{"formula": "ordered BaYAgSe0.5S2.5", "sg": "Cm, #8", "xc": "DD-RSH-CAM", "calculated minimum direct band gap [eV]": 2.495}